{"compound": "ordered Zr0.5Ti0.5Si", "space_group": "Pmn21", "system": "+1% (010) biaxial strain", "method": "PBE", "electronic density of states near the Fermi level (within about 0.2 eV) [states/eV per atom]": 0.308, "E(ε) − E(0) [meV atom⁻¹]": 2.657, "mean biaxial stress (tension positive) [GPa]": 2.615}
{"compound": "Al2 In3 N6 Sc1", "space_group": "P31m", "system": "-2.4% strain along [11-20], no Poisson relaxation", "method": "PBE", "minimum optical phonon frequency ω_min at the Γ point (imaginary modes negative) [cm-1]": 126.7}
{"compound": "F9 Mn1 Tl5", "space_group": "Pmc21", "method": "PBE+U", "formation energy [eV per atom]": -2.25}
{"compound": "face-centered cubic W", "method": "r2SCAN", "remark": "doubtful: the cell is unstable against strain in DFT", "elastic stiffness coefficient c11 [GPa]": 6.60, "elastic stiffness coefficient c12 [GPa]": 447.2, "elastic stiffness coefficient c44 [GPa]": -208.4}
{"compound": "Ca1 O6 Pb1 Ti2", "space_group": "R3m", "system": "-3% (0001) biaxial strain", "method": "PBEsol", "E(ε) − E(0) [meV atom⁻¹]": 24.11, "mean biaxial stress (tension positive) [GPa]": -10.86}
{"compound": "Ge1 Li4 O4", "space_group": "P-1", "method": "PBEsol", "lattice parameter a [angstrom]": 5.135, "b-axis length [angstrom]": 5.162, "lattice constant c [angstrom]": 7.624, "calculated density [g/cm^3]": 3.092, "mean distance to the closest neighbouring atom [angstrom]": 1.849, "shortest Ge nearest-neighbour distance [angstrom]": 1.748}
{"compound": "Fe2PtPdNi4", "space_group": "Amm2", "system": "-0.5% uniaxial strain along [001]", "method": "EAM (force field)", "E(ε) − E(0) [meV atom⁻¹]": 0.075, "uniaxial stress (+ tensile, − compressive) [GPa]": -0.376}
{"compound": "Al2 As2 Ga1 P1", "space_group": "P3m1", "system": "+1% (0001) biaxial strain", "method": "PBEsol", "remark": "without LO-TO splitting", "ω_max(Γ) [cm-1]": 399}